Sr2Ni2As2N in C2/m, No. 12 by HISS -> N(E) within ~0.4 eV of E_F 0.383 states/eV per atom
BaZn2GeSi in I4mm by r²SCAN+SOC -> N(E) within ~0.4 eV of E_F 0.161 states/eV per atom
Y6ZnTe3S2 in C2/m, No. 12, Cl incorporated on the S sublattice (Cl_{S}), on 1 of 6 sublattice sites by r²SCAN+SOC -> N(E) within ~0.4 eV of E_F 0.400 states/eV per atom
Fe7B3 (iron boride) in P6_3mc, No. 186, C incorporated on the B sublattice (C_{B}), on 1 of 12 sublattice sites by r2SCAN -> N(E) within ~0.4 eV of E_F 0.531 states/eV per atom, spin polarization near E_F -35.03 %, cell spin magnetic moment 60.16 Bohr magnetons, maximum atom-resolved spin moment 2.388 Bohr magnetons
Pt2Cu3 intermetallic in Pm, No. 6, neutral Cu on the Pt site (Cu_{Pt}) (site 1 of 4), 30-atom host supercell by r²SCAN+SOC -> N(E) within ~0.4 eV of E_F 0.494 states/eV per atom
CrIr intermetallic in P-6m2, No. 187, Rh incorporated on the Ir sublattice (Rh_{Ir}), on 1 of 18 sublattice sites by MVS -> N(E) within ~0.4 eV of E_F 0.947 states/eV per atom
CuPtSb (copper platinum antimonide) in Cmce, No. 64 by PBEsol -> N(E) within ~0.4 eV of E_F 0.376 states/eV per atom, polycrystalline shear modulus in the Voigt-Reuss-Hill approximation 42.23 GPa, E_VRH 115.5 GPa, Hill-averaged Poisson ratio 0.367, longitudinal wave speed c_L in a polycrystal 4.065 km/s, transverse acoustic velocity v_T in polycrystalline form 1.862 km/s
Sc4Pt2AuAg intermetallic in R-3m, No. 166, neutral Pt on the Au site (Pt_{Au}), 32-atom host supercell by HSE06 -> N(E) within ~0.4 eV of E_F 0.494 states/eV per atom
TiTaNbRu3 intermetallic in P4mm, No. 99 by r2SCAN -> N(E) within ~0.4 eV of E_F 0.684 states/eV per atom
Mg10Zn3Ga3 intermetallic in P-62m, No. 189, neutral Zn on the Ga site (Zn_{Ga}), 32-atom host supercell by SCAN -> N(E) within ~0.4 eV of E_F 0.365 states/eV per atom
MgRh2Al intermetallic in P4/mmm, No. 123 by v2-sregTM -> N(E) within ~0.4 eV of E_F 0.305 states/eV per atom
Hf3Fe2Cu intermetallic in P4/mmm, No. 123, Pt incorporated on the Fe sublattice (Pt_{Fe}), on 1 of 8 sublattice sites by PBEsol (remark: doubtful: the cells may be in different spin or electronic states, so their differences needn't come from the stated change) -> N(E) within ~0.4 eV of E_F 0.716 states/eV per atom, spin polarization near E_F 3.38 %, cell spin magnetic moment 0.154 Bohr magnetons, maximum atom-resolved spin moment 0.495 Bohr magnetons